DFT results

Formula	Case	Functional	Remark	Preferred charge state in the p-type limit (Fermi level at the GaN VBM) [e]	Thermodynamically stable charge state at E$_{F}$ = E$_{CBM}$ in GaN [e]
O vacancy near the SiO$_{2}$/polar-GaN interfaces	SiO$_{2}$/GaN interface #1 (Ga-polar, (0001)), 3.6 Å on the amorphous SiO$_{2}$ side, bonded to 2 Si	HISS	one site in one model; shallow levels aren't counted; a nearby site is lower; a lower state of another sort isn't counted	2	0.00
an N vacancy with added F near the interface of pseudomorphic Al0.25Ga0.75N on GaN(0001)	1.6 Å into the GaN from interface 1, the Ga face, (0001), of GaN against Al0.25Ga0.75N	HISS	one site in one model; shallow levels aren't counted	2	0.00
N vacancy near the Si$_{3}$N$_{4}$/polar-GaN interfaces	Si$_{3}$N$_{4}$/GaN interface #1 (Ga-polar, (0001)), 3.4 Å on the amorphous Si$_{3}$N$_{4}$ side, bonded to 3 Si	TASK	one site in one model; shallow levels aren't counted	1	-1
O vacancy close to the GaN(0001)/Al$_{2}$O$_{3}$ interface	Al$_{2}$O$_{3}$/GaN interface #1 (Ga-polar, (0001)), 3.1 Å on the amorphous Al$_{2}$O$_{3}$ side, bonded to 3 Al	TASK	one site in one model; shallow levels aren't counted; a lower structure may be missing	2	0.00
N vacancy near the pseudomorphic Al$_{0.5}$Ga$_{0.5}$N/GaN(0001) interface	6.2 Å into GaN from interface 2, N-face GaN (000$\bar{1}$) / Al$_{0.5}$Ga$_{0.5}$N, 4-fold Ga coordination	HISS	one site in one model; shallow levels aren't counted	3	-1